Formula	Symmetry	Case	Method	Result
Rb2ZnTe2	Ibam	P substituting for Te, 1 in 12	r2SCAN	total spin magnetic moment of the cell 1 μ_B; highest spin moment of any atom 0.448 μ_B
TiNi2Al	P6_3/mmc	neutral Ti(Ni) defect, calculated in a cell of 32 atoms	AM05	density of states within about 0.4 eV of the Fermi energy 0.741 states/eV per atom